Calculated properties

Calculations on MnSrBa2S6 (space group No. 225) with hybrid DFT (HSE06) yield a net magnetization of 0.50 μB/atom.
Calculations on a (110)-oriented surface of ZnFe (space group No. 123) (7.1 Å film) with DFT-PBEsol yield a net magnetization of 1.13 μB/atom.
With DFT (r2SCAN), we obtain for a (110)-oriented surface of Co2CrGe Heusler alloy (4.0 Å film) (remark: doubtful) a net magnetization of 0.48 μB/atom.
Calculations on a (10-10)-oriented surface of CoRh5 (space group No. 164) (4.6 Å film) with hybrid DFT (HSE06) yield a net magnetization of 1.56 μB/atom.